Computed values

## Ca₃W₂N₆ (space group I4/mmm)
PET-MAD-S 1.6 (machine-learned potential) results
atomic volume: 13 A^3/atom

## Sc₃AsS₂Se₄ (space group Cm)
DFT-LDA results
atomic volume: 21 A^3/atom

## W₂Ti (space group Cmmm)
MACE-MPA-0 (machine-learned potential) results
atomic volume: 16 A^3/atom

## Ge₅Si₂C (space group Cmm2), at 12 GPa
r2SCAN meta-GGA results
atomic volume: 17 A^3/atom